First-principles data

1. indium gallium antimonide InGa₄Sb₅ in R3m, rhombohedral, +2.4% biaxial strain parallel to (0001): optB86b-vdW theoretical bandgap 0.00 eV
2. strontium scandium ruthenium germanide SrScRu₂Ge₂ in P4mm, tetragonal: PBEsol+DMFT highest long-lived on-site d-electron moment in the paramagnetic (PM) phase 0.049 Bohr magnetons, largest instantaneous d-shell magnetic moment 1.443 Bohr magnetons, quasiparticle mass enhancement 1.054